Calculated properties

- amorphous In-Ga oxide (In:Ga = 1:2), O atom (bonded to 2 In and 2 Ga; 3.41 Å from the defect) at an O vacancy (charge +2; the missing O was bonded to 1 In and 2 Ga; nearest metals Ga at 2.1 Å, Ga at 2.4 Å, Ga at 2.8 Å, In at 3.2 Å and Ga at 3.4 Å): LAK on r²SCAN geometries (remark: such values missed their lab check; a learned potential made the glass; includes a lasting rearrangement of the glass) quadrupole coupling C_Q of ¹⁷O -3.21 MHz
- B2Hf (P6/mmm), Pt_i diffusion: PBEsol on r²SCAN geometries (remark: not checked against measurements) migration barrier (within the (001) plane) 4.46 eV, upper bound on the migration barrier (in all three dimensions) 4.73 eV, energy of the true interstitial above the lowest form, where it takes a host atom's site 4.10 eV, migration barrier as a true interstitial, never resting on a host atom's site 0.36 eV
- 5-atom Sn nanocluster on a single-layer 1T-HfS2 nanosheet, most stable configuration found, no reaction with the surface: PBEsol (remark: the same calculation in r2SCAN+rVV10 missed its lab check; the program warned about an electronic state) binding energy per atom against free atoms (positive if bound) 2.88 eV
- Rh(100): cyclo[CH(CH2CH3)CH2CH2CH2CH2]* → cyclo[C(CH2CH3)CH2CH2CH2CH2]* + H*: r²SCAN+rVV10//rev-vdW-DF2 (remark: the same calculation in rev-vdW-DF2 missed its lab check) activation barrier from the adsorbed reactant 0.59 eV, energy of the transition state relative to the gas-phase reactant -0.52 eV
- amorphous Ga-Zn oxide (Ga:Zn = 5:1), O atom (bonded to 3 Ga; 2.08 Å from the defect) at an O vacancy (charge 0; the missing O was bonded to 3 Ga; nearest metals Ga at 1.5 Å, Ga at 1.5 Å, Ga at 2.0 Å, Ga at 3.2 Å and Zn at 3.3 Å): r2SCAN (remark: not checked against measurements; a learned potential made the glass; with the core hole its sign may differ) initial-state O 1s binding-energy shift (relative to its element's mean in the defect-free film) -0.50 eV, initial-state O 1s binding-energy shift (relative to the same atom without the defect) 0.01 eV
- rearranged form of amorphous HfO2 with F, then modified (O replaced by 2 F: 0.8 per nm²), recoil ejection of HfF from the surface, outward normal recoil of the entire HfF group, E = 16.41 eV (2 Hf-O + 5 Hf-F bonds to the substrate, Hf depth 1.77 Å from the topmost atom), 1.19 nm² lateral cell, 0 K, 1 trajectory, ejected fragment = kicked atoms + ligands carried along − any that split off: r²SCAN molecular dynamics (remark: may be off, as the trajectory didn't conserve energy well; a learned potential made the glass) force pulling the departing fragment back (at 136.73 fs) -0.02 eV/Å, force pulling the departing fragment back (at 163.44 fs) -2.27 eV/Å, force pulling the departing fragment back (at 189.04 fs) 1.42 eV/Å, force pulling the departing fragment back (at 213.04 fs) 2.35 eV/Å
- clean InN(000-1)-(2×2) surface with In adatoms, reaction SiH4(g) → SiH3* + H* (dissociative adsorption; SiH3 goes to the N rest atom and H to the In adatom) at an adatom and the nearest rest atom (bare In and bare N), surface supercell of 1.30 nm²: r²SCAN+rVV10 (remark: this method missed its lab check on barriers) activation barrier (from the adsorbed state) 0.00 eV, transition-state energy (relative to the separated reactants) -0.77 eV, reverse barrier 2.50 eV, overall barrier (largest rise from any state to a later one) 0.00 eV
- clean Ta(110), Si atom (in C3H9Si; bonded to 3 C, and to 3 Ta of the surface) of reacted SiHMe3 (split into C3H9Si (on Ta) and H (on Ta)), surface coverage 0.81 nm⁻²: RPBE ΔSCF on r²SCAN+rVV10 geometries (remark: its lab check passed, but had no case like this; other products may be lower) core-level Si 2p3/2 binding energy (from the Fermi level, calibrated to one measured line) 99.85 eV
- adsorbed O2 on tetragonal WSi2(112) (Si termination, 12.9 O/nm² preadsorbed), A = 1.24 nm²: rev-vdW-DF2 (remark: the surface itself rearranges; the layer rearranges into a higher form than its reference, and a lower one may exist; it may split as it lands; may include a further rebuilding of the surface) shortest bond from adsorbate O to surface Si 1.76 Å, O-O bond length within the adsorbate 1.49 Å
- Al3Sc (Pm-3m), Y diffusing by the vacancy mechanism, initial configuration Y on Al site plus V(Al), ground-state pair has Y shifted to the Sc site: PBEsol on r²SCAN geometries (remark: not checked against measurements; the host rearranges differently round the pair and the lone vacancy) solute-vacancy binding energy (positive if they attract) 0.72 eV
- product complex of the gas-phase protolysis Sc(MeCp)3 + CH3OH → Sc(CH3O)(MeCp)2 + MeCpH, singlet; MeCpH: 1-methylcyclopentadiene: r²SCAN-D4//ωB97X-D3(BJ) (remark: not checked against measurements) enthalpy at 298 K relative to the separated reactants -98.6 kJ/mol
- interstitial F in amorphous Ga2O3, mean over sites: DD-PBE0 + transition-state theory with r²SCAN prefactors (remark: a learned potential made the glass; not checked against measurements; a lower hop is often missed; one hop doesn't show how mobile it is) log10 of the lowest-barrier hop's rate per second (charge -1, F moves to another place, at 100 °C) -0.4, log10 of the lowest-barrier hop's rate per second (charge -1, F moves to another place, at 250 °C) 3.4, log10 of the lowest-barrier hop's rate per second (charge -1, F moves to another place, at 400 °C) 5.5